Computed values

amorphous Si44Y42La14 oxynitride with 36% N; a learned potential; density 4.505 g/cm³; number density 72.934 atoms/nm³; mean coordination of the cations 5.485
amorphous Si22Sr17.6Ca4.4O36.4N19.6; r²SCAN+rVV10 (remark: a learned potential made the glass); density 3.676 g/cm³; Young's modulus 84.282 GPa; mean coordination of the cations 5.328; mean bond length 2.251 Å; formation energy -2.518 eV/atom
nickel-tungsten-phosphorus glass (78 at.% Ni, 8 at.% W and 14 at.% P); r²SCAN (remark: a learned potential made the glass); density 9.67 g/cm³
amorphous Si25.3Zr8O66.7; r²SCAN+rVV10 (remark: a learned potential made the glass; the cells have voids); density 2.84 g/cm³
amorphous Sb28Se52S20; r²SCAN+rVV10 (remark: a learned potential made the glass); density 4.66 g/cm³
melt-quenched amorphous 58.7Al2O3·41.3SrO; r²SCAN+rVV10 (remark: a learned potential made the glass); density 3.443 g/cm³; Young's modulus 98.126 GPa; mean coordination of the cations 4.929; mean bond length 2.084 Å; formation energy -3.258 eV/atom
zirconium-cobalt glass (65 at.% Zr and 35 at.% Co); r²SCAN (remark: a learned potential made the glass); density 7.201 g/cm³; mean coordination 12.36; mean bond length 2.981 Å; formation energy -0.077 eV/atom
amorphous germanium-antimony-tellurium (11 at.% Ge, 15 at.% Sb and 74 at.% Te); r²SCAN+rVV10 (remark: a learned potential made the glass); density 5.670 g/cm³; Young's modulus 20.775 GPa; mean coordination 2.577; mean bond length 2.807 Å; formation energy 0.050 eV/atom
amorphous Ga16.3In16.3Zn9.2O58.2; r²SCAN+rVV10 (remark: a learned potential made the glass); density 5.98 g/cm³
amorphous antimony-tellurium-selenium (39 at.% Sb, 21 at.% Te and 40 at.% Se); r²SCAN+rVV10 (remark: a learned potential made the glass); density 5.47 g/cm³
amorphous Hf28.8Al2.7La2.7O65.8; r²SCAN+rVV10 (remark: a learned potential made the glass); density 8.739 g/cm³; Young's modulus 142.663 GPa; mean coordination of the cations 6.271; mean bond length 2.127 Å; formation energy -3.697 eV/atom
amorphous Sn27.2Mg6.5Ga2.2O64.2; r²SCAN+rVV10 (remark: a learned potential made the glass); density 6.069 g/cm³; Young's modulus 133.528 GPa; mean coordination of the cations 5.657; mean bond length 2.058 Å; formation energy -1.922 eV/atom